First-principles data

With PBE, we obtain for Sr2HfSnO6 (space group I4/m) a mass per unit volume of 6.831 g cm⁻³, a ⟨dNN⟩ of 2.188 angstrom, a unit-cell parameter a of 5.769 angstrom, a c-axis length of 8.304 angstrom and an average nearest-neighbor distance at the 6-coordinate Sn site of 2.083 angstrom.
Calculations on InGaS2Te (space group Imm2) with r2SCAN yield a mass per unit volume of 4.302 g cm⁻³, a ⟨dNN⟩ of 2.413 angstrom, a unit-cell parameter a of 7.186 angstrom, a lattice parameter b of 7.603 angstrom, a c-axis length of 10.63 angstrom and an average nearest-neighbor distance at the 4-coordinate In site of 2.575 angstrom.